We ran r²SCAN + SOC on MnPd5Zn2 in No. 139 and found that its magnetic anisotropy constant K is -0.10 MJ/m³ and its magnetocrystalline anisotropy (MCA) is -0.074 meV per magnetic atom.
We ran r²SCAN + SOC on CrNi9Ge2 in No. 123 and found that its m_orb(Cr) for M ∥ c is -0.004 μB and its Cr orbital magnetic moment (spin quantization axis along a) is 0.004 μB.
We ran r²SCAN on the 189Os Mössbauer spectrum of Na2NiOsO6 in P21/c and found that its electric quadrupole interaction parameter eQV_zz for osmium is 0.59 mm/s, its main component Vzz of the EFG tensor at Os is 0.83 ×10²¹ V/m² and its η of the EFG at Os is 0.37.
When Mn4P6ON12 in I-43m is calculated with r²SCAN, the 1D u_rms(Mn) at 298 K is 0.078 Å, the 1D u_rms(P) at 298 K is 0.055 Å, the 1D u_rms(O) at 298 K is 0.076 Å and the 1D u_rms(N) at 298 K is 0.069 Å.
When Na2CuAs in Cmcm is calculated with HSE06 + SOC, the intrinsic a-axis thermopower at 600 K is 81 μV K⁻¹.
We ran r²SCAN+rVV10 on Ba2IrGe in No. 8 and found that its energy of cohesion is 4.53 eV atom⁻¹, its D(EF) is 0.80 per eV per atom, its bare Sommerfeld coefficient is 7.56 mJ/(mol K²) and its density ρ is 6.22 g/cc.
When BaSr3Ca3 in No. 148 is calculated with r²SCAN, the cell volume per atom is 52.4 Å3/atom.
When valence-band holes in Sc4Zr3O12 in No. 1 is calculated with r²SCAN + SOC (remark: The holes are so heavy that they may hop rather than move in bands, which the calculation assumes), the max. power factor/τ (T = 300 K) is 9.5 ×10¹⁰ W/(m K² s), the max. power factor/τ (T = 600 K) is 12 ×10¹⁰ W/(m K² s) and the max. power factor/τ (T = 900 K) is 12 ×10¹⁰ W/(m K² s).
When the 193Ir Mössbauer resonance in double perovskite Sr2FeIrO6 in No. 14 is calculated with r²SCAN, the Ir quadrupole splitting is 0.06 mm/s.
When Cs2NbAt2Br4 in No. 139 is calculated with r²SCAN+rVV10, the on-site magnetic moment m_Nb is 0.70 μB.
We ran r²SCAN on CaCd2IrO6 in No. 14 and found that its main component Vzz of the EFG tensor at Ir is -10.5 ×10²¹ V/m², its η of the EFG at Ir is 0.88, its magnitude of CQ(Ir) is 207 MHz and its highest nuclear quadrupole resonance frequency of iridium is 116 MHz.
When MnAuBr6 in No. 12 is calculated with r²SCAN+U+rVV10 shifted to the HSE06 gap, the absorption coefficient at 589 nm from direct transitions is 6.6 per μm.
We ran r²SCAN with HSE06 band edges on interstitial Sc (Sc_i) in Sr3Sc2O6 in No. 139 (defect formation energy minimized over growth conditions) (remark: further charges may be stable) and found that its formation energy with the Fermi level at midgap is -0.90 eV.
When the 197Au Mössbauer resonance in Fe2PdAu in No. 123 is calculated with r²SCAN, the Au quadrupole splitting is 0.34 mm/s, the main component Vzz of the EFG tensor at Au is 3.21 ×10²¹ V/m² and the η of the EFG at Au is 0.00.
We ran r²SCAN + SOC on Fe3Pt2 in Fdd2 and found that its magnetic anisotropy constant K is 0.25 MJ/m³ and its magnetocrystalline anisotropy (MCA) is 0.035 meV per magnetic atom.
When valence-band holes in Cu2CdSnTe2S2 in No. 42 is calculated with HSE06 + SOC, the S (600 K, doping 1e+18 cm⁻³) is 523 μV K⁻¹, the S (600 K, doping 1e+19 cm⁻³) is 360 μV K⁻¹, the S (600 K, doping 1e+20 cm⁻³) is 195 μV K⁻¹ and the S (600 K, doping 1e+21 cm⁻³) is 96 μV K⁻¹.